| compound | case | method | remark | result |
|---|---|---|---|---|
| hydroxylated wurtzite ZnO(0001) with a bridging OH density of 5.6 × 10¹⁴ cm⁻² | C atom (in C2H5O; bonded to 2 H, O and C) of the adsorbed product of the step OH* + EtOH → OEt* + H2O, adsorbate coverage of 0.92 per nm² | PBEsol ΔSCF on r2SCAN+rVV10 geometries | not checked against measurements; the slab has an unscreened polarization field; the product may have lower forms | ΔBE C 1s vs. C bonded to 2 H, O and C in EtOH(g) -2.51 eV |
| Ge(100)-(2×1) with every dimer capped by one OH and one H, the OH groups aligned on one side of the row | C atom (in C2H5; bonded to 3 H and C) of reacted ZnEt2 (split into C2H6OZn (with OH from the slab, on O) and C2H5 (on Ge)), adsorbate coverage of 0.78 per nm² | PBEsol ΔSCF on r2SCAN+rVV10 geometries | not checked against measurements; other products may be lower | C 1s core-level shift (CLS) relative to C bonded to 3 H and C in gas-phase ZnEt2 -1.26 eV |